According to RPBE//rev-vdW-DF2, PF$_{3}$ on P-precovered Rh(111) (5.1 P/nm²) (1.57 nm² cell) (remark: the same calculation in rev-vdW-DF2 missed its lab check on clean surfaces; the surface itself rearranges; the clean surface's cell may differ in width) has a ΔE$_{ads}$ relative to the clean surface (positive = weaker adsorption) of 0.56 eV.
According to RPBE//rev-vdW-DF2, HI* on Al-terminated θ-CuAl$_{2}$(001) with 10.9 F* per nm² already present (1.46 nm² cell) (remark: the same calculation in rev-vdW-DF2 missed its lab check on clean surfaces; the surface itself rearranges; the layer rearranges into a lower form than its reference; an adsorbed state may be short-lived; the search may have missed a lower arrangement of the layer; may include a further rebuilding of the surface) has a ΔE$_{ads}$ relative to the clean surface (positive = weaker adsorption) of 0.43 eV.
At the r2SCAN+rVV10//rev-vdW-DF2 level, H2 adsorbed on Mo(321) precovered with 16.2 Si per nm² (1.11 nm² cell) (remark: the same calculation in rev-vdW-DF2 missed its lab check on clean surfaces; it may split as it lands; it binds differently on the clean surface) shows a ΔE$_{ads}$ relative to the clean surface (positive = weaker adsorption) of 0.50 eV.
According to r2SCAN+rVV10//rev-vdW-DF2, Ru(dmbd)(CO)3 adsorbed on Ru(0001) precovered with 1.3 dmbd per nm² (1.59 nm² cell, dmbd: 2,3-dimethylbutadiene) (remark: the same calculation in rev-vdW-DF2 missed its lab check on clean surfaces; a ligand is bound by another atom than usual; an adsorbed state may be short-lived) has a ΔE$_{ads}$ relative to the clean surface (positive = weaker adsorption) of 0.07 eV.
According to rev-vdW-DF2, IrH(PF$_{3}$)$_{4}$ on O-precovered Ir(111) (5.0 O/nm²) (1.61 nm² cell) (remark: this method missed its lab check on clean surfaces; an adsorbed state may be short-lived) has a ΔE$_{ads}$ relative to the clean surface (positive = weaker adsorption) of -0.03 eV.
At the r2SCAN+rVV10//rev-vdW-DF2 level, Ti(CH3CH(CH3)O)4 adsorbed on Si-terminated C54-TiSi2(111) precovered with 8.8 Si per nm² (1.82 nm² cell) (remark: the same calculation in rev-vdW-DF2 missed its lab check on clean surfaces; the search may have missed a lower arrangement of the layer; it binds differently on the clean surface) shows a ΔE$_{ads}$ relative to the clean surface (positive = weaker adsorption) of 0.11 eV.
At the RPBE//rev-vdW-DF2 level, adsorbed N$_{2}$ on CoSi(100) (mixed Co/Si termination, 15.4 Si/nm² preadsorbed) (1.17 nm² cell) (remark: the same calculation in rev-vdW-DF2 missed its lab check on clean surfaces; it binds differently on the clean surface) shows a ΔE$_{ads}$ relative to the clean surface (positive = weaker adsorption) of 0.66 eV.
At the optB88-vdW//rev-vdW-DF2 level, AlH3(N(CH3)3) adsorbed on Al/Ni-terminated NiAl(110) precovered with 1.8 (Cp) per nm² (1.64 nm² cell) (remark: the same calculation in rev-vdW-DF2 missed its lab check on clean surfaces; the clean surface's cell may differ in width) shows a ΔE$_{ads}$ relative to the clean surface (positive = weaker adsorption) of 0.04 eV.
According to optB88-vdW//rev-vdW-DF2, SiCl$_{3}$ on Si-terminated tetragonal MoSi$_{2}$(112) in the presence of preadsorbed oxygen (12.1 × 10¹⁴ atoms/cm²) (1.24 nm² cell) (remark: the same calculation in rev-vdW-DF2 missed its lab check on clean surfaces; the surface itself rearranges; the layer rearranges into a lower form than its reference; an adsorbed state may be short-lived; may include a further rebuilding of the surface) has a ΔE$_{ads}$ relative to the clean surface (positive = weaker adsorption) of 0.46 eV.